First-principles data

compound	symmetry	system	method	remark	substitutional energy [eV]
TiMn2Pt	P4/mmm	Zr substituting for Ti, 1 in 8	r2SCAN+rVV10	-	0.2
Pb7S3SeTe3	Cm	lithium on the lead site (LiPb) (site 4 of 7), 1 of 21 replaced	HSE06	doubtful: it includes the strain energy of another functional's geometry	-0.3